{"compound": "wurtzite gallium mononitride", "system": "Fe_Ga-F_i pair, charge -1, spin 5/2, about Cs symmetry, nucleus: N with 3 Ga at 1.90 to 1.99 Å and 1 Fe at 2.04 Å, 2.04 Å from the atom with the most spin, mean of 2 alike", "method": "r2SCAN on HSE06 geometries", "quadrupole coupling eQVzz/h of ¹⁴N [MHz]": -0.95, "net spin on the atom (in its Voronoi cell) [electrons]": 0.178}
{"compound": "amorphous Si3N4 slab bearing 4.3 NH2 and 4.3 NH per square nanometer of surface", "system": "etch step (*N)2Si(OH)2 + H2O(g) + H2O(g) → (*N)Si(OH)3 + *NH + H2O(g) (H2O breaking the Si-N back bond, with a second H2O as the proton's relay; once the site has reacted with 1 H2O), fourfold-coordinated Si, initially 1.65/1.66 Å from its O neighbors and 1.74/1.74 Å from its N neighbors, 1.74 Å bond dissociates, 1.16 nm² simulation cell", "method": "transition-state theory on RPBE//r2SCAN+rVV10", "remark": "r2SCAN+rVV10 missed its lab check on barriers; its edge-sharing tetrahedra may be unusually reactive; one patch of a glass that a learned potential made; one site of one small amorphous model; the surface is metastable, as it has a lower form", "log10 of the rate constant of crossing the barrier in s⁻¹ (from the adsorbed state, 25 °C)": -10.0}
{"compound": "a-InGaO (In:Ga = 2:1)", "system": "O atom (bonded to 3 In and 1 Ga; 2.86 Å from the defect) at an O vacancy (charge 0; the missing O was bonded to 2 In and 2 Ga; nearest metals Ga at 1.6 Å, In at 2.1 Å, Ga at 2.2 Å, In at 2.4 Å and Ga at 3.4 Å)", "method": "DFT (r2SCAN)", "remark": "such values missed their lab check; a learned potential made the glass; the structure isn't a minimum in HSE06", "quadrupole coupling C_Q of ¹⁷O [MHz]": -2.59, "field-gradient asymmetry η": 0.72}
{"compound": "α-Al2O3", "space_group": "R-3c", "system": "F on O's site next to Hf on Al's site, charge +1, spin 1/2, about C1 symmetry", "method": "r2SCAN on HSE06 geometries", "net spin on all the Al atoms [electrons]": 0.15, "net spin on all the F atoms [electrons]": 0.10, "net spin on all the Hf atoms [electrons]": 0.52, "net spin on all the O atoms [electrons]": 0.22}
{"compound": "2H-aluminium nitride", "system": "Sc_Al-N_i pair, charge +1, spin 1, about Cs symmetry, nucleus: Al with 4 N at 1.86 to 1.90 Å, 4.34 Å from the atom with the most spin, mean of 2 alike", "method": "r2SCAN on HSE06 geometries", "quadrupole coupling eQVzz/h of ²⁷Al [MHz]": -3.05, "net spin on the atom (in its Voronoi cell) [electrons]": 0.004}
{"compound": "monoclinic zirconium(IV) oxide", "system": "Fe_Zr, total spin moment of 5 μB in the +1 charge state and 4 μB in the 0 charge state", "method": "DD-r2SCAN", "remark": "the spin is unsure; a lower electronic state was found; other motions may carry the capture; from an extrapolated curve; such barriers missed their lab check, and real ones can be far lower", "Marcus capture barrier (electron capture at charge +1) [eV]": 2.36}
{"compound": "reaction HfCp(NH)Cl3* → HfCp(NH)Cl2* + Cl* on Hf/N-terminated HfN(100)", "method": "r2SCAN+rVV10//rev-vdW-DF2", "remark": "this method puts whole depositions too far uphill", "reaction energy (each species adsorbed separately) [eV]": -0.02}
{"compound": "SiHCl3(ad) → SiCl3(ad) + H(ad) on RuSi(110) (CsCl prototype, Ru/Si-terminated) with TMM precoverage 2.1 nm⁻²", "system": "0.97 nm² cell, tmm: trimethylenemethane", "method": "harmonic transition-state theory on RPBE//rev-vdW-DF2", "remark": "a lower path may have been missed; any barrier to entering the layer is left out; may be too fast, as any rise to the separated fragments isn't counted", "log10 of the reaction probability per collision from the gas (300 °C, if the layer doesn't block it)": -10.8}
{"compound": "Mo3Al", "space_group": "Pm-3n, cubic", "system": "carbon trapped by the aluminum vacancy, C coordinated by 6 Mo", "method": "r2SCAN+rVV10 on rescaled r2SCAN geometries", "remark": "not checked against measurements", "binding energy of interstitial C to the vacancy (positive if they attract, without zero-point energy) [eV]": 2.05, "binding energy of interstitial C to the vacancy (positive if they attract, with zero-point energy from r2SCAN) [eV]": 2.10}
{"compound": "pristine (0001) facet of Ru", "system": "ordered monolayer of the carboxylic acid C12H22O2 (R-COOH → RCOO* + ½ H2, R = undec-10-enyl), 4.54 molecules per square nanometre, with 2 in the computational cell", "method": "rev-vdW-DF2", "remark": "this kind of calculation missed its lab check; such changes were mostly too negative", "change in work function on coating [eV]": -1.44}
{"compound": "pristine (111) facet of Al", "system": "ordered monolayer of the carboxylic acid C7HF5O2 (R-COOH → RCOO* + ½ H2, R = pentafluorophenyl), 4.15 molecules per square nanometre, with 2 in the computational cell", "method": "rev-vdW-DF2", "remark": "this kind of calculation missed its lab check; such tilts were far too large", "mean tilt of the tails from the surface normal [degrees]": 6}
{"compound": "I adatom on Co/Si-terminated CoSi(100) with 3.4 CO per nm² preadsorbed", "system": "periodic surface cell of 1.17 square nanometres", "method": "rev-vdW-DF2", "remark": "this method missed its lab check on clean surfaces", "adsorption energy (negative if bound) [eV]": -2.77, "change in adsorption energy from the clean surface (positive if weaker) [eV]": -0.07}